Computed values

Crystal, Space group, Case, Method, Maximum S²σ/τ at 300 K [×10¹⁰ W/(m K² s)], Maximum S²σ/τ at 600 K [×10¹⁰ W/(m K² s)], Maximum S²σ/τ at 900 K [×10¹⁰ W/(m K² s)]
Hf2Ru3Sb2, R3m, electrons as charge carriers, HSE06 with spin–orbit coupling, 38, 53, 57
Bi2Ge3Te6, R3m, electrons as charge carriers, HSE06 with spin–orbit coupling, 19, 26, 23